zincblende CdS (No. 216), Ag incorporated on the Cd sublattice (Ag<sub>Cd</sub>); HSE06 (remark: less sure for a partly filled d or f shell; a lower state may be missing); transition level above valence band (0/-1) 0.56 eV; transition level below conduction band (0/-1) 1.55 eV [measured: CdS (P63mc): defect level above the valence band = 260 meV (for Ag, acceptor)]
alpha-AlF<sub>3</sub> (No. 167), Cl incorporated on the F sublattice (Cl<sub>F</sub>); DD-RSH-CAM (remark: the carriers may be the host's own; a charge may not be stable; the host's gap may be too wide); transition level above valence band (+4/+2) 2.69 eV; transition level below conduction band (+4/+2) 12.83 eV; transition level above valence band (+2/+1) 4.02 eV; transition level below conduction band (+2/+1) 11.50 eV
Ge, substitutional Cu (Cu<sub>Ge</sub>), in its lowest form at each charge; r²SCAN (remark: the spin is unsure); transition level above valence band (0/-1) 0.04 eV; pressure coefficient of the transition level's height above the valence band (0/-1) -4 meV/GPa; pressure coefficient of the transition level's depth below the conduction band (0/-1) 50 meV/GPa [measured: Ge (Fd-3m): defect level above the valence band = 0.33 eV (for Cu, acceptor)]
monoclinic ZrO<sub>2</sub>, Re incorporated on the Zr sublattice (Re<sub>Zr</sub>), net spin 0 μB at charge +3 and 1 μB at charge +2; DD-r2SCAN; transition level above valence band (+3/+2) 1.68 eV; transition level below conduction band (+3/+2) 4.33 eV
4H-SiC (No. 186), Rh incorporated on the Si sublattice (Rh<sub>Si</sub>), on the hexagonal site of Si, net spin 1 μB at charge 0 and 2 μB at charge -1; r²SCAN (remark: this method missed its lab check); transition level above valence band (0/-1) 1.83 eV; transition level below conduction band (0/-1) 0.78 eV
CH_S defect in free-standing single-layer 2H-WS<sub>2</sub>; r2SCAN+rVV10 (remark: a carrier spreads over the cell; such values missed their lab check); transition level above valence band (0/-1) 0.51 eV; transition level below conduction band (0/-1) 1.46 eV; transition level relative to the vacuum level (0/-1) -5.44 eV
low quartz (SiO<sub>2</sub>), interstitial As (As<sub>i</sub>); HSE06 (remark: a lower state may be missing; the host's gap may be too narrow; this method missed its lab check); transition level above valence band (+3/+2) 1.28 eV; transition level below conduction band (+3/+2) 6.54 eV; transition level above valence band (0/-1) 5.62 eV; transition level below conduction band (0/-1) 2.20 eV; transition level above valence band (-1/-2) 6.89 eV; transition level below conduction band (-1/-2) 0.93 eV
α-quartz GeO2 (P3121), As on O's site; r2SCAN with HSE06 band edges (remark: an unsure finite-size correction; the host's gap may be too narrow; this method missed its lab check); transition level above valence band (+5/+3) 1.22 eV; transition level below conduction band (+5/+3) 4.26 eV; transition level above valence band (+3/+1) 2.28 eV; transition level below conduction band (+3/+1) 3.20 eV